Computed values

## IrYSi$_3$ (I4mm, tetragonal)
r2SCAN results
density: 7.12 g/cm^3
formation energy with respect to competing phases: 5 meV atom⁻¹
cohesive energy (E$_{coh}$): 5.88 eV/atom
density of states at the Fermi level: 0.25 per eV per atom

## Ni$_{12}$Fe$_3$Nb (P4/mmm, tetragonal)
r2SCAN results
density: 8.97 g/cm^3
formation energy with respect to competing phases: 23 meV atom⁻¹
cohesive energy (E$_{coh}$): 4.91 eV/atom
density of states at the Fermi level: 0.56 per eV per atom

## BaCaPb (Pnma)
r2SCAN results
density: 5.47 g/cm^3
formation energy with respect to competing phases: -54 meV atom⁻¹
cohesive energy (E$_{coh}$): 3.10 eV/atom

## K2Cu2SnTe4 (Ibam)
r²SCAN+rVV10 results
density: 4.96 g/cm^3
formation energy with respect to competing phases: 46 meV atom⁻¹
cohesive energy (E$_{coh}$): 3.14 eV/atom

## rock-salt lanthanum monotelluride (Fm-3m, cubic)
r2SCAN results
density: 6.46 g/cm^3
formation energy with respect to competing phases: -105 meV atom⁻¹
cohesive energy (E$_{coh}$): 4.94 eV/atom
density of states at the Fermi level: 0.71 per eV per atom
experiment: density = 6.68 g/cm³ (cubic, theoretical density)

## tricalcium silicate (Ca$_3$SiO$_5$) (I4/mcm, tetragonal)
r2SCAN results
density: 3.47 g/cm^3
formation energy with respect to competing phases: 63 meV atom⁻¹
cohesive energy (E$_{coh}$): 6.03 eV/atom
experiment: Ca3SiO5 (rhombohedral, R3m): density = 3.22 g/cm³

## AgTlS (Pnma, orthorhombic)
r2SCAN results
density: 7.84 g/cm^3
formation energy with respect to competing phases: 13 meV atom⁻¹
cohesive energy (E$_{coh}$): 2.92 eV/atom

## ordered Ba$_{0.125}$Ca$_{0.875}$F$_2$ (Fm-3m, cubic)
r2SCAN results
density: 3.52 g/cm^3
formation energy with respect to competing phases: 31 meV atom⁻¹
cohesive energy (E$_{coh}$): 5.48 eV/atom

## Hf$_3$MgN (Pm-3m, cubic)
r²SCANh results
density: 10.81 g/cm^3
formation energy with respect to competing phases: 160 meV atom⁻¹

## Ga$_2$CoCr (Fm-3m, cubic)
r2SCAN results
density: 7.99 g/cm^3
formation energy with respect to competing phases: 51 meV atom⁻¹
cohesive energy (E$_{coh}$): 3.58 eV/atom
density of states at the Fermi level: 0.26 per eV per atom

## Ni$_6$SiAs (P4/mmm, tetragonal)
r2SCAN results
density: 8.78 g/cm^3
formation energy with respect to competing phases: 35 meV atom⁻¹
cohesive energy (E$_{coh}$): 4.69 eV/atom
density of states at the Fermi level: 0.47 per eV per atom

## Sc5Si3 (P63/mcm)
r2SCAN results
density: 3.26 g/cm^3
formation energy with respect to competing phases: -90 meV atom⁻¹
cohesive energy (E$_{coh}$): 5.08 eV/atom
density of states at the Fermi level: 0.60 per eV per atom
experiment: density = 3.299 g/cm³ (X-ray)

## TlLiHPO$_3$ (C2, monoclinic)
r²SCAN+rVV10 results
density: 5.12 g/cm^3
formation energy with respect to competing phases: 1 meV atom⁻¹
cohesive energy (E$_{coh}$): 4.44 eV/atom
experiment: density = 4.91 g/cm³ (monoclinic, single crystal)

## Sn$_2$Cu (Fm-3m, cubic)
r2SCAN results
density: 7.53 g/cm^3
formation energy with respect to competing phases: 92 meV atom⁻¹
cohesive energy (E$_{coh}$): 3.38 eV/atom
density of states at the Fermi level: 0.36 per eV per atom

## Sn$_3$Bi$_2$Se$_6$ (R-3m, rhombohedral)
r2SCAN results
density: 6.57 g/cm^3
formation energy with respect to competing phases: 24 meV atom⁻¹
cohesive energy (E$_{coh}$): 3.09 eV/atom
experiment: Sn3Bi2Se6 (cubic, Fm-3m): density = 6.5578 g/cm³ (calculated from X-ray cell)

## Pt$_3$CaGe (P4mm, tetragonal)
r2SCAN results
density: 12.53 g/cm^3
formation energy with respect to competing phases: -17 meV atom⁻¹
cohesive energy (E$_{coh}$): 5.44 eV/atom
density of states at the Fermi level: 0.23 per eV per atom

## InPd$_5$Se (P4/mmm, tetragonal)
r2SCAN results
density: 10.41 g/cm^3
formation energy with respect to competing phases: 1 meV atom⁻¹
cohesive energy (E$_{coh}$): 4.04 eV/atom
density of states at the Fermi level: 0.46 per eV per atom

## Hf4CN (I41md)
r2SCAN results
density: 12.97 g/cm^3
formation energy with respect to competing phases: 36 meV atom⁻¹
cohesive energy (E$_{coh}$): 7.41 eV/atom
density of states at the Fermi level: 0.42 per eV per atom

## Sr2Ge2Bi (P4/mbm)
r2SCAN results
density: 6.09 g/cm^3
formation energy with respect to competing phases: 71 meV atom⁻¹
cohesive energy (E$_{coh}$): 3.41 eV/atom
density of states at the Fermi level: 0.24 per eV per atom

## Mo$_2$VO$_6$ (P4$_2$/mnm, tetragonal)
r²SCAN+U+rVV10 results
density: 5.74 g/cm^3
formation energy with respect to competing phases: 13 meV atom⁻¹
density of states at the Fermi level: 0.20 per eV per atom

## monoclinic silver(II) oxide
r2SCAN results
density: 7.60 g/cm^3
formation energy with respect to competing phases: -38 meV atom⁻¹
cohesive energy (E$_{coh}$): 3.00 eV/atom
experiment: density = 7.5 g/cm³ (298 K)

## Au$_2$Lu (I4/mmm, tetragonal)
r2SCAN results
density: 15.86 g/cm^3
formation energy with respect to competing phases: -102 meV atom⁻¹
cohesive energy (E$_{coh}$): 4.61 eV/atom
density of states at the Fermi level: 0.31 per eV per atom

## Sc3InS6 (C2/c)
r2SCAN results
density: 3.35 g/cm^3
formation energy with respect to competing phases: 44 meV atom⁻¹
cohesive energy (E$_{coh}$): 5.02 eV/atom

## Zn$_3$CuRh$_2$ (Cmmm, orthorhombic)
r2SCAN results
density: 9.86 g/cm^3
formation energy with respect to competing phases: -2 meV atom⁻¹
cohesive energy (E$_{coh}$): 3.60 eV/atom
density of states at the Fermi level: 0.17 per eV per atom